DFT results

TaNbP (Pnma) | r2SCAN | mean Bader basin volume (Ta) 15.0 Å³ | mean Bader basin volume (Nb) 15.0 Å³ | mean Bader basin volume (P) 17.3 Å³
Y6PSe5 (C2/m) | r2SCAN | mean Bader basin volume (Y) 16.0 Å³ | mean Bader basin volume (P) 30.7 Å³ | mean Bader basin volume (Se) 31.9 Å³